First-principles data

Calculations on the formation of C* and OH* from CH* and O* on the Ru(10-11) facet with rev-vdW-DF2 (remark: this method missed its lab check) yield an E_act vs. separately adsorbed reactants of 1.87 eV.
With optB88-vdW//rev-vdW-DF2, we obtain for the surface reaction CH3CH(CH3)NC(CH3)O* + O* ⟶ CH3C(CH3)NC(CH3)O* + OH* on the Cu(111) slab (remark: the same calculation in rev-vdW-DF2 missed its lab check) an E_act vs. separately adsorbed reactants of 0.96 eV.
Calculations on the step MoOCl4* + Si* → MoOCl3* + SiCl* on Mo(110) with a preadsorbed Si coverage of 10.7 nm⁻² (1.12 nm² cell) with r2SCAN+rVV10//rev-vdW-DF2 (remark: the same calculation in rev-vdW-DF2 missed its lab check on clean surfaces' barriers; the surface itself rearranges; an adsorbed state may be short-lived; it may split as it lands; a ligand has nearly left the adsorbed molecule; only an estimate, as no saddle converged) yield an E_act vs. separately adsorbed reactants of 0.68 eV.
Calculations on the surface reaction Rh(CH2CHCH2)2* + O* ⟶ Rh(CH2CHCH2)(CH2CHCH)* + OH* on the Rh(111) slab with RPBE//rev-vdW-DF2 yield an E_act vs. separately adsorbed reactants of 1.52 eV.